Computed values

Sr2SiGeH12 in R-3m, No. 166, +2.4% biaxial strain in the (0001) plane, other dimensions held by DD-RSH-CAM => calculated energy band gap 2.49 eV